Simulation summary

A vacancy–carbon defect pair (VSi–CSi) in 4H-SiC (4H polytype, charge -1, spin 3/2, on the hexagonal site of Si and the quasi-cubic site of Si, about Cs symmetry, nucleus: C with 4 C at 1.57 to 1.69 Å, part of the defect, 1.57 Å from the atom with the most spin) was studied in r²SCAN on HSE06 geometries (remark: in a test radical the isotropic part was over 25% off the all-electron value), where its ¹³C Fermi contact term a equals -9.42 MHz and its dipolar part of the ¹³C hyperfine interaction, (A∥ − A$_{iso}$)/2 equals 0.35 MHz.